{"formula": "La2Ti2O7", "sg": "Cmc21", "xc": "DFT-PBE", "electron effective mass [mₑ]": 1.50}
{"formula": "rock-salt lead monoselenide", "sg": "Fm-3m, no. 225", "case": "biaxially strained by -0.8% in the (001) plane", "experiment": "unstrained PbSe (Fm-3m): electron mass 0.07 m_e (300 K)", "xc": "DFT-r2SCAN", "electron effective mass [mₑ]": 0.15}
{"formula": "YSc₂In₂N₅", "sg": "R3m, no. 160", "case": "uniaxial strain ε = +1.5% along [11-20]", "xc": "DFT-PBEsol", "remark": "doubtful", "electron effective mass [mₑ]": 0.54}
{"formula": "Ge₅SiN₈", "sg": "F-43m, no. 216", "case": "+1.5% axial strain along [001] at fixed cross-section", "xc": "DFT-PBE", "electron effective mass [mₑ]": 0.40}
{"formula": "SnSi₅C₆", "sg": "C2, no. 5", "case": "under 20 GPa", "xc": "GLLB-SC", "electron effective mass [mₑ]": 0.30}
{"formula": "SrAl2HfO6", "sg": "P4/mmm", "case": "at 3 GPa", "xc": "DFT-PBEsol", "electron effective mass [mₑ]": 0.56}
{"formula": "Sc5GaN6", "sg": "C2/m", "case": "on the lattice of Sc5InN6", "xc": "DFT-PBEsol", "electron effective mass [mₑ]": 0.29}
{"formula": "MgZn₅O₆", "sg": "C222, no. 21", "case": "uniaxial strain ε = +3% along [001]", "xc": "r2SCAN+rVV10", "electron effective mass [mₑ]": 0.22}
{"formula": "Sc₃GaAl₂N₆", "sg": "Cm, no. 8", "case": "shear strain of +1.12% between the [100] and [001] directions", "xc": "DFT-PBE", "electron effective mass [mₑ]": 1.11}
{"formula": "CdMnTe₂", "sg": "Cm, no. 8", "case": "shear strain of +1.5% between the [100] and [010] directions", "xc": "DFT-PBEsol", "remark": "doubtful", "electron effective mass [mₑ]": 1.21}
{"formula": "NaLiTaNbO6", "sg": "C2", "case": "-0.5% uniaxial strain along [001]", "xc": "DFT-PBE", "remark": "doubtful", "electron effective mass [mₑ]": 3.17}
{"formula": "Na₂CuClBr₂", "sg": "P3m1, no. 156", "xc": "DFT-PBE", "electron effective mass [mₑ]": 0.31}
{"formula": "LuInGa₂O₆", "sg": "P-3m1, no. 164", "xc": "r2SCAN+rVV10", "electron effective mass [mₑ]": 0.30}
{"formula": "ScCu₃Se₃", "sg": "R-3, no. 148", "case": "biaxially strained by +1.5% in the (0001) plane", "xc": "DFT-PBEsol", "electron effective mass [mₑ]": 0.95}
{"formula": "LaYAl₂O₆", "sg": "P4/mmm, no. 123", "case": "shear strain of +2.25% between the [110] and [001] directions", "xc": "vdW-DF-cx", "electron effective mass [mₑ]": 0.50}
{"formula": "tetragonal lead(II) titanate", "sg": "P4mm, no. 99", "case": "(001) in-plane biaxial strain of +1.5%, no out-of-plane cell relaxation", "xc": "DFT-PBE", "remark": "doubtful: it relaxed to a cell whose proportions differ from the given one's by over 8%", "electron effective mass [mₑ]": 1.04}
{"formula": "hexagonal diamond elemental silicon", "sg": "P6₃/mmc, no. 194", "case": "(0001) in-plane biaxial strain of +4.5%, no out-of-plane cell relaxation", "experiment": "unstrained Si (phase not stated): electron mass 0.19 m_e (light electrons (smaller of two masses))", "xc": "SCC-DFTB (tight binding)", "electron effective mass [mₑ]": 0.04}
{"formula": "In2Ge2O7", "sg": "Fd-3m", "xc": "MS2", "electron effective mass [mₑ]": 0.17}
{"formula": "Pb₃HfTi₂O₉", "sg": "P4mm, no. 99", "xc": "LAK", "electron effective mass [mₑ]": 0.96}
{"formula": "Ba₂BiSbO₆", "sg": "Fm-3m, no. 225", "case": "(001) in-plane biaxial strain of +2.4%, no out-of-plane cell relaxation", "xc": "GLLB-SC", "electron effective mass [mₑ]": 0.36}
{"formula": "Cd2Sc2InGaO8", "sg": "C2/m", "case": "-2% biaxial strain in the (010) plane", "xc": "WC", "electron effective mass [mₑ]": 0.25}
{"formula": "lithium bismuthate (LiBiO₃)", "sg": "R-3c, no. 167", "xc": "DFT-r2SCAN", "electron effective mass [mₑ]": 0.58}
{"formula": "K₂BiNbO₆", "sg": "Fm-3m, no. 225", "xc": "DFT-PBE", "electron effective mass [mₑ]": 0.25}
{"formula": "cadmium zirconate (CdZrO₃)", "sg": "R3c, no. 161", "xc": "DFT-PBEsol", "electron effective mass [mₑ]": 0.41}
{"formula": "Ge4SSe3", "sg": "Pmc21", "case": "-1% uniaxial strain along [100]", "xc": "DFT (LDA)", "electron effective mass [mₑ]": 0.23}
{"formula": "HfZr₂TiO₈", "sg": "Cmm2, no. 35", "case": "biaxially strained by -1.5% in the (001) plane", "xc": "DFT-PBEsol", "remark": "doubtful", "electron effective mass [mₑ]": 1.28}
{"formula": "TiGeO₄", "sg": "F-43m, no. 216", "case": "in the SiGeO₄ lattice", "xc": "PBEsol+U", "remark": "doubtful", "electron effective mass [mₑ]": 0.66}
{"formula": "zinc-blende ZnSe", "case": "+2.4% axial strain along [110] at fixed cross-section", "experiment": "unstrained ZnSe (F-43m): electron mass 0.16 m_e (zone-centre band edge, estimated for 0 K)", "xc": "DFT-PBEsol", "electron effective mass [mₑ]": 0.09}
{"formula": "SnGe₂O₆", "sg": "C222, no. 21", "xc": "DFT-PBE", "electron effective mass [mₑ]": 0.39}
{"formula": "cubic tricesium antimonide", "sg": "Fm-3m, no. 225", "case": "under 1.5 GPa", "xc": "DFT-PBEsol", "electron effective mass [mₑ]": 0.37}
{"formula": "KLiNb₂O₆", "sg": "R3, no. 146", "xc": "DFT-PBE", "remark": "doubtful: the result may have an error that comes from the set-up or the analysis", "electron effective mass [mₑ]": 1.14}
{"formula": "Sn₂BiTaO₆", "sg": "Pmm2, no. 25", "xc": "DFT-PBEsol", "electron effective mass [mₑ]": 0.59}